With HSE06 on r²SCAN+rVV10 geometries, we obtain for a free-standing HfO₂ slab (parent phase: polar orthorhombic Pca21, orientation: (011), cation layers: 8) (c as the polar axis, 3 surface oxygen exchanged one-for-one for NH on each side per 37 Å² cell) (remark: not checked against measurements; includes the effect of the field from its faces' net charge; rough, as the bare film leaves this phase) a surface functionalization energy per O replaced by NH (from the bare film, reactant NH₃, byproduct H₂O, negative if downhill) of 1.223 eV.
Calculations on a free-standing Hf₀.₅Zr₀.₅O₂ slab (parent phase: polar orthorhombic Pca21, orientation: (001), cation layers: 6) (polar axis c, Hf and Zr in alternate planes, with 2 × (O replaced by NH) on each face per 26 Å² cell, faces named by its polarization as cut) with one-shot HSE06 on r²SCAN+rVV10 orbitals and geometries (remark: not checked against measurements; the film left that phase as it relaxed, and what it became depends on the search; rough, as the bare film leaves this phase) yield a surface functionalization energy per O replaced by NH (from the bare film, reactant NH₃, byproduct H₂O, negative if downhill) of 0.901 eV.
Calculations on a free-standing ZrO₂ slab (parent phase: polar orthorhombic Pca21, orientation: (011), cation layers: 8) (c as the polar axis, uptake of 1 HCl per surface in a 38 Å² cell) with LDA on r²SCAN+rVV10 geometries (remark: not checked against measurements; includes the effect of the field from its faces' net charge; it may have no barrier to the lower form; rough, as the bare film leaves this phase; only metastable) yield a binding energy per adsorbed HCl relative to the pristine film (negative for favorable binding) of -1.547 eV.